Simulation summary

When hafnium nickel silicide (Hf2Ni3Si4) (Cmce) is calculated with DFT (r2SCAN), the imaginary part of the interband dielectric function at 3 eV is 16 and the imaginary part of the interband dielectric function at 5 eV is 11.
We ran DFT (r2SCAN) on Sc2TiNi2 (Immm) and found that its imaginary part of the interband dielectric function at 0.5 eV is 84, its imaginary part of the interband dielectric function at 0.75 eV is 55, its imaginary part of the interband dielectric function at 1 eV is 42, its imaginary part of the interband dielectric function at 1.25 eV is 36, its imaginary part of the interband dielectric function at 1.5 eV is 27 and its imaginary part of the interband dielectric function at 2 eV is 16.
We ran DFT (r2SCAN) on intermetallic Sr2Pd5In4 (Fmmm) and found that its imaginary part of the interband dielectric function at 0.5 eV is 68, its imaginary part of the interband dielectric function at 0.75 eV is 73, its imaginary part of the interband dielectric function at 1 eV is 37, its imaginary part of the interband dielectric function at 1.25 eV is 22, its imaginary part of the interband dielectric function at 1.5 eV is 15 and its imaginary part of the interband dielectric function at 2 eV is 11.
We ran DFT (r2SCAN) on scandium palladium arsenide (ScPdAs) (P63mc) and found that its imaginary part of the interband dielectric function at 0.5 eV is 24, its imaginary part of the interband dielectric function at 0.75 eV is 14, its imaginary part of the interband dielectric function at 1 eV is 14, its imaginary part of the interband dielectric function at 1.25 eV is 13, its imaginary part of the interband dielectric function at 1.5 eV is 13 and its imaginary part of the interband dielectric function at 2 eV is 17.
When hafnium zirconium bismuth antimonide (HfZrBiSb) (P-3m1) is calculated with r2SCAN+rVV10, the imaginary part of the interband dielectric function at 3 eV is 16 and the imaginary part of the interband dielectric function at 5 eV is 10.
When La3BiN (Pm-3m) is calculated with r2SCAN+rVV10, the imaginary part of the interband dielectric function at 0.5 eV is 21, the imaginary part of the interband dielectric function at 0.75 eV is 36, the imaginary part of the interband dielectric function at 1 eV is 17, the imaginary part of the interband dielectric function at 1.25 eV is 12, the imaginary part of the interband dielectric function at 1.5 eV is 11 and the imaginary part of the interband dielectric function at 2 eV is 7.7.
When lanthanum palladium silver arsenide (La2Pd4AgAs3) (P-4m2) is calculated with DFT (r2SCAN), the imaginary part of the interband dielectric function at 3 eV is 12 and the imaginary part of the interband dielectric function at 5 eV is 7.8.
We ran DFT (r2SCAN) on Sc3Ir4Ga (R-3m) and found that its imaginary part of the interband dielectric function at 3 eV is 9.5 and its imaginary part of the interband dielectric function at 5 eV is 16.
We ran DFT (r2SCAN) on intermetallic Mg4PdAg2In (R-3m) and found that its imaginary part of the interband dielectric function at 0.5 eV is 51, its imaginary part of the interband dielectric function at 0.75 eV is 28, its imaginary part of the interband dielectric function at 1 eV is 17, its imaginary part of the interband dielectric function at 1.25 eV is 18, its imaginary part of the interband dielectric function at 1.5 eV is 31 and its imaginary part of the interband dielectric function at 2 eV is 20.
We ran DFT (r2SCAN) on intermetallic ZrNi5Zn7 (Imm2) and found that its imaginary part of the interband dielectric function at 0.5 eV is 88, its imaginary part of the interband dielectric function at 0.75 eV is 64, its imaginary part of the interband dielectric function at 1 eV is 55, its imaginary part of the interband dielectric function at 1.25 eV is 32, its imaginary part of the interband dielectric function at 1.5 eV is 25 and its imaginary part of the interband dielectric function at 2 eV is 20.
We ran DFT (r2SCAN) on intermetallic Mg6PtAg2 (P-3m1) and found that its imaginary part of the interband dielectric function at 3 eV is 5.3 and its imaginary part of the interband dielectric function at 5 eV is 2.1.
When intermetallic Ca4Pd3Au (P4/mmm) is calculated with DFT (r2SCAN), the imaginary part of the interband dielectric function at 0.5 eV is 30, the imaginary part of the interband dielectric function at 0.75 eV is 35, the imaginary part of the interband dielectric function at 1 eV is 54, the imaginary part of the interband dielectric function at 1.25 eV is 35, the imaginary part of the interband dielectric function at 1.5 eV is 20 and the imaginary part of the interband dielectric function at 2 eV is 7.8.